DFT results

[r²SCAN+rVV10] hydroxylated α-Al₂O₃(0001) with 15.3 bridging OH/nm², reaction O-H* + Mo(NtBu)2(NMe2)2 → O-Mo(NtBu)2(NMe2)* + HNMe2 (first ligand exchange), 1.37 nm² cell: ZPE contribution to the surface reaction barrier Ea, referenced to the adsorbed reactant = -0.08 eV, ΔZPE of the transition state relative to the separated reactants = -0.07 eV, zero-point vibrational energy (ZPVE) correction to the adsorption energy of the reactant before it reacts = 0.01 eV
[HSE06 (partly with r²SCAN force constants) + T-matrix and Boltzmann transport] 4H-SiC, point defect Mg(C), 4H polytype, quasi-cubic (k) C site, charge +2, 2 unpaired electrons, Mg relaxed off the site, no free-carrier scattering, 1e20 defects/cm³, averaged over directions (remark: the same calculation in r2SCAN missed its lab check on dopants that give free carriers; leaves out scattering by the defect's spin or reorientation; may not be converged in the phonon mesh; from a small supercell, whose images affect the defect strongly): LTC at 300 K with the defect modelled solely by its mass difference ΔM = 426 W m-1 K-1
[DFT-LDA] a 5-layer stack of BN in Ab Bc Ca Ab Ba stacking, sites lettered from the bottom, anions in capitals (remark: not checked against measurements): valence band edge referenced to the upper vacuum level = -5.691 eV, energy of the conduction band bottom with the top-side vacuum level set to zero = -1.971 eV
[harmonic transition-state theory on RPBE//rev-vdW-DF2] SiBrCH₃(ads) → CH₃(ads) + SiBr(ads) on Si-terminated t-MoSi₂(112) (remark: the surface itself rearranges): log10 of the forward rate constant in s⁻¹ at 200 °C = -0.4, log10 of the forward rate constant in s⁻¹ at 300 °C = 1.9, log10 of the forward rate constant in s⁻¹ at 400 °C = 3.5, log₁₀(k_−1/s⁻¹), reverse step, per site with θ = 1 for each reacting adsorbate, T = 300 °C = -0.6
[r2SCAN meta-GGA] F at the Ir(111)/α-quartz SiO₂(0001) coincidence interface with O-terminated SiO₂, substituting for Ir 0.1 Å from the interface plane, one solute atom per 0.83 nm², matched at 13:4 surface cells, rotated by 13.9°, SiO2 strained by -0.4% and -0.4% (remark: not checked against measurements; an idealized interface, with no sites tried inside the SiO2; the partner has distorted; a lower, rearranged form isn't counted; the solute relaxes over 1 Å off that site): E_seg relative to a substitutional site in bulk Ir (negative if bound) = -3.41 eV
[PBEsol on r²SCAN+rVV10 geometries] unsupported 6-cation-layer ZrO₂ (101) slab cleaved from the tetragonal P42/nmc phase, indexed on a 3.6 × 3.6 × 5.2 Å cell, bare, doped with 2 La for Zr and 1 O vacancy per 45 Å² cell, dopants in the second cation layer (remark: not checked against measurements; the doped film is only metastable): ΔE_sol(La) (hex. La₂O₃ in, monoclinic ZrO₂ out) = -0.405 eV per La, doping-induced change in the vacuum level difference (dopant-side surface minus opposite surface) = -1.14 eV
[PBE0-D3(BJ)] gas-phase reaction Ca(Me-amd)2 + H2O → Ca(OH)(Me-amd) + HMe-amd, Me-amd: N,N'-dimethylacetamidinato (remark: not checked against measurements; the saddle lies below the separated products; the reactants first form a complex; the barrier from the reactants' complex may be much higher): enthalpy of activation at 298 K (one step, relative to separated reactants) = -69.4 kJ/mol, ΔS^‡ of the elementary step at 298 K and 1 bar, vs. separated reactants = -147 J/(mol K)
[ωB97M-V without VV10//ωB97X-D3(BJ)] gaseous VI, name: vanadium monoiodide (remark: not checked against measurements): rotationally averaged electronic polarisability in the static limit = 14.4 Å3